Calculated properties

crystal; case; method; remark; E_seg^FS, substitutional solute from bulk MoSi₂ to the MoSi₂ fracture surface (negative = bound) [eV]
W on the Si site at the coincidence interface between tetragonal MoSi₂(110) and Ti-terminated TiN(111); one solute atom per 0.71 nm², matched at 4:9 surface cells, rotated by 0.1°, TiN strained by 0.9% and 0.6%; r2SCAN; "not checked against measurements; an idealized interface, with no sites tried inside the TiN; the conductor would break within itself first"; -2.71